Simulation summary

CdLu2SiO6 (R-3) by PBEsol → frequency of the lowest Γ-point optical mode (negative values denote imaginary frequencies) 103.0 cm-1, direction-averaged optical dielectric constant 4.406, zero-frequency electronic refractive index (directional average) 2.099, refractive index difference ne − no -0.110
Sr3Lu2O5Te (P4/mmm) by r2SCANh → onset energy of strong light absorption (abs. coeff. 10/μm) 4.314 eV, reflectivity R(λ = 589 nm) 13.54 %, real part of the complex refractive index at 589 nm 2.165, k at 589 nm 0.000, real part of the complex refractive index at 193 nm 2.182, k at 193 nm 1.325
RbAlC2O6 (R-3) by r²SCAN (remark: doubtful) → hole effective mass (harmonic mean over directions) 4.160 m_e
Mo-Co-Cu compound Mo2Co3Cu (P-6m2) by EAM (force field) → frequency of the lowest Γ-point optical mode (negative values denote imaginary frequencies) 48.00 cm-1